Formula, Symmetry, Case, lab value, Method, Remark, Result
WO₃, "Pbcm, no. 57", -, -, r2SCAN, -, lattice constant a 3.911 Å; lattice constant b 7.663 Å; lattice constant c 7.452 Å
Al₆NiCo₃Ru₂, "Pmmm, no. 47", "neutral point defect Al_Co (site 1 of 2), 24-atom cell, μ_i = μ_i(pure element)", -, BEEF-vdW, doubtful: it includes the strain energy of another functional's geometry, defect formation energy 1.48 eV
chalcopyrite GaCuSe₂, -, "vanadium-for-gallium substitution, 1 out of 8", "undoped GaCuSe2 (chalcopyrite, I-42d): band gap 1.68 eV", HSE06, -, calculated widest gap near the Fermi level 1.631 eV; calculated gap between filled and empty levels 1.631 eV; net spin moment of the cell 2 μB; largest spin moment on one atom 1.983 μB
Ti₃Cr₂CN₄, "R3m, no. 160", "point defect Sn_Ti (site 3 of 3), 1 out of 12", -, r2SCAN+rVV10, -, density of states within about 0.4 eV of the Fermi level 0.287 states/eV per atom; spin polarisation near the Fermi level -6.11 %; net spin moment of the cell 20.14 μB; largest spin moment on one atom 2.485 μB
Pd₃Ti(100), "I4/mmm, no. 139", 9.7 Å thick, -, PBEsol, -, density of states within about 0.2 eV of the Fermi level 0.636 states/eV per atom
Sb4Se3Te3, Immm, "(001) surface, 10.8 Å film", -, HSEsol, doubtful, work function 4.46 eV
Co₆Nb₂Ta₅(101̄1), "R3̄m, no. 166", 8.4 Å thick, -, PBEsol, -, surface energy 3.24 J/m²
AlMn₃Cr₂(110), "P4/mmm, no. 123", 4.0 Å thick, -, PBEsol, doubtful, surface energy 2.73 J/m²
Mg3Ru3Ga2B, P31m, "Mn substituting for Mg, 1 in 9", -, MACE-MPA-0 (machine-learned potential), -, substitution energy -0.15 eV
Al₃RhS₆(112̄0), "R3̄, no. 148", 6.0 Å thick, -, rev-vdW-DF2, doubtful: it includes the strain energy of another functional's geometry, surface energy 0.76 J/m²
Cd₂Mg₂S₃Te, "P3m1, no. 156", "point defect P_Te, 1 out of 4", -, BEEF-vdW, "doubtful: the moment doesn't fit the electron count, so bands are partly filled on this k-mesh", net spin moment of the cell 0.557 μB; largest spin moment on one atom 0.099 μB
Sn₃HfSSe₇, "P3m1, no. 156", "point defect Te_Se (site 4 of 7), 1 out of 21", -, rev-vdW-DF2, -, calculated widest gap near the Fermi level 0.296 eV; calculated gap between filled and empty levels 0.296 eV
Y3NiAl3Ge2, P-62m, "(10-10) surface, 11.9 Å film", -, HSE12s, doubtful: it includes the strain energy of another functional's geometry, surface energy 1.15 J/m²
In₂CuAu₆, "P4₂/mnm, no. 136", -, -, r2SCAN, -, lattice constant a 8.887 Å; lattice constant c 4.021 Å; density 15.42 g/cm³; mean distance to the nearest neighbour 2.832 Å; shortest distance between two atoms 2.743 Å
AlSeO₄F, "P1̄, no. 2", "neutral point defect v_F, 28-atom cell, μ_i = μ_i(pure element)", -, WC, doubtful: it includes the strain energy of another functional's geometry, defect formation energy 4.69 eV
Pt₂GeSi₂(010), "P2₁/m, no. 11", 3.6 Å thick, -, TM, -, calculated band gap 0.00 eV